Computed values

Crystal; Space group; System; Theory; εzz (z normal to the (0001) plane) [%]
trigonal Te; P3121; +0.75% biaxial strain in the (0001) plane; PBE+D3(BJ); -0.572
Na₂LiClBr₂; P3m1, no. 156; -2% (0001) biaxial strain; PBE; 1.391
Ga2AlP2As; P3m1; -2.4% biaxial strain in the (0001) plane; PBE; 1.112
Ge2VSbTe5; P3m1; -2.25% biaxial strain in the (0001) plane; rev-vdW-DF2; 2.098
Nb₄C₃Hf; P6₃/mmc, no. 194; -3% (0001) biaxial strain; PBEsol; 1.980
In₅P₄As; R3m, no. 160; -3% (0001) biaxial strain; PBE; 1.734
In2PAs; P3m1; +1% biaxial strain in the (0001) plane; r2SCAN; -0.572
ScGaN2; R-3m; +0.5% biaxial strain in the (0001) plane; PBEsol; -0.241
WSiC₂; P6₃mc, no. 186; -1.5% (0001) biaxial strain; PBE; 0.798
hexagonal Li₃P; P6₃/mmc, no. 194; +1% (0001) biaxial strain; PBEsol; -0.071
GaBS₂; P6̄m2, no. 187; +1.2% (0001) biaxial strain; rev-vdW-DF2; -0.391
ScGe2SbTe5; P3m1; +1% biaxial strain in the (0001) plane; rev-vdW-DF2; -0.766